First-principles data

Crystal  System  Functional  Remark  Result
reaction 9/2 [Cu(Me-amd)]2(g) + 13 Al(CH3)3(g) → Cu9Al4(s) + 9 Al(Me-amd)(CH3)2(g) + 21 CH3(g)  Me-amd: N,N'-dimethylacetamidinate  r2SCAN+rVV10//rev-vdW-DF2  this method missed its lab check, putting depositions too far uphill  reaction Gibbs energy at 200 °C with all gaseous species at partial pressures of 1 bar 1.01 eV; reaction Gibbs energy at 300 °C with all gaseous species at partial pressures of 1 bar -0.75 eV
Mo(PF₃)₆ (g) + 18 CH₃CH(CH₃)OH (g) = Mo (s) + 18 CH₃C(CH₃)O (g) + 6 PH₃ (g) + 18 HF (g)  -  optB88-vdW//rev-vdW-DF2  this method missed its lab check, putting depositions too far uphill  reaction Gibbs energy at 300 °C with all gaseous species at partial pressures of 1 bar -0.32 eV
reaction RuCp2(g) + CH3OH(g) → Ru(s) + 2 CpH(g) + HCHO(g)  -  optB88-vdW//rev-vdW-DF2  this method missed its lab check, putting depositions too far uphill  reaction Gibbs energy at 200 °C with all gaseous species at partial pressures of 1 bar 0.06 eV